Crystal, Space group, Method, Result
Y₂NiGa, P2₁/m, r2SCAN, states at the Fermi level 0.68 per eV per atom
Sr₃Rh₇P₂, R3̄m, r2SCAN, reflectance (450 nm) 49 %; reflectance (550 nm) 52 %; reflectance (633 nm) 62 %; reflectance (650 nm) 63 %